Calculated properties

We ran dielectric-dependent PBE0 on amorphous BaO on 4H-SiC (remark: a learned potential made the glass) and found that its calculated insulator gap is 3.696 eV.
We ran dielectric-dependent PBE0 on the Al2Hf2O7–Ge interface (remark: a learned potential made the glass; this method failed its lab check) and found that its calculated insulator gap is 6.642 eV.
We ran dielectric-dependent PBE0 on amorphous Ge0.6Al0.4O1.31N0.33 on Si (remark: a learned potential made the glass; this method failed its lab check) and found that its calculated insulator gap is 5.515 eV.
When the Si0.9Ga0.1O1.42N0.35–4H-SiC interface is calculated with dielectric-dependent PBE0 (remark: a learned potential made the glass), the calculated insulator gap is 7.388 eV.